Q: What does r2SCAN+rVV10 give for tetragonal P42/nmc Hf₀.₅Zr₀.₅O₂ co-doped with Y on 3.12% of cation sites and H on 1.56% of anion sites (zero external stress, random alloy modelled by one Zr₁₆Hf₁₅YO₆₃H SQS)?
A: The mean bond distance of Zr to its bonded neighbours is 2.154 Å.